Computed values

crystal	system	functional	remark	segregation energy relative to the middle of the film (negative = favorable) [eV per Y]
antipolar Pbca Hf0.5Zr0.5O2 (001) slab in vacuum (6 cation layers)	Miller indices w.r.t. a = 10.0, b = 5.2, c = 5.1 Å, alternating Hf/Zr planes, clean, 1 V_O and 2 Y_Hf per 53 Å², dopants in the outermost cation plane	PBEsol on r²SCAN+rVV10 geometries	the same calculation in r2SCAN+rVV10 missed its lab check; includes a lasting rearrangement of the host; includes a rearrangement of a face with the dopants in the middle	-0.600